TaMo₃S₆Se₂ [P6̄m2], neutral sulfur vacancy (site 2 of 3), 48-site supercell; HSE06+D3(BJ); density of electronic states g(E) within roughly 0.4 eV on either side of the Fermi level 0.179 states/eV per atom
Pd5Al2 [P-1]; DFT (PBEsol); density of electronic states g(E) within roughly 0.4 eV on either side of the Fermi level 0.406 states/eV per atom